{"compound": "Hf3Ti2S2Se8", "space_group": "C2/m", "system": "sheet, 2 layers", "method": "HSE06+D3(BJ)", "calculated Eg [eV]": 0.75}
{"compound": "rhombohedral Sb3AsP12", "space_group": "R3m", "method": "HSE06+D3(BJ)", "calculated Eg [eV]": 0.00}
{"compound": "hexagonal ordered Sc2CS0.5Se0.5(11-20)", "space_group": "P-6m2", "system": "6.9 Å film", "method": "HISS+SOC", "calculated Eg [eV]": 2.00}
{"compound": "tetragonal HoPd2Si2", "space_group": "I4/mmm", "method": "HSE12", "calculated Eg [eV]": 0.00}
{"compound": "tetragonal MgNi2Ga(110)", "space_group": "P4/mmm", "system": "8.3 Å film", "method": "HSE06", "calculated Eg [eV]": 0.00}
{"compound": "tetragonal ScMn4P2", "space_group": "P42/mnm", "method": "r2SCAN", "calculated Eg [eV]": 0.00}
{"compound": "orthorhombic ordered CdS0.5Te0.5", "space_group": "Pmc21", "method": "HSE06", "calculated Eg [eV]": 1.49}
{"compound": "platinum (Pt)", "system": "film with its surfaces parallel to the (111) planes, about 9 Å thick", "method": "HISS", "calculated Eg [eV]": 0.00}
{"compound": "tetragonal Sc5CN4(001)", "space_group": "I4/m", "system": "9.0 Å film", "method": "HISS", "calculated Eg [eV]": 0.00}
{"compound": "Ra2IBr7", "space_group": "P1", "method": "r²SCANh", "calculated Eg [eV]": 2.57}
{"compound": "tetragonal Hf2Cu2Ga", "space_group": "P4/mbm", "method": "r²SCAN+SOC", "calculated Eg [eV]": 0.00}
{"compound": "monoclinic RhBi2(001)", "space_group": "P21/c", "system": "12.3 Å film", "method": "mBEEF", "calculated Eg [eV]": 0.00, "experimental value": "bulk RhBi2 (phase not stated): band gap = 0 eV (a metal, no gap)"}
{"compound": "orthorhombic NiBiTe(110)", "space_group": "Pmn21", "system": "12.7 Å film", "method": "HSEsol", "calculated Eg [eV]": 0.00}
{"compound": "TiTa8", "space_group": "I4/mmm", "system": "(110) surface, 13.9 Å film", "method": "r²SCAN+SOC", "calculated Eg [eV]": 0.00}
{"compound": "Ag5Cu4", "space_group": "Fmm2", "system": "(100) surface, 7.8 Å film", "method": "LDA", "calculated Eg [eV]": 0.00}
{"compound": "hexagonal Y3IrPd2Al3(10-10)", "space_group": "P-62m", "system": "12.1 Å film", "method": "r²SCAN+SOC", "calculated Eg [eV]": 0.00}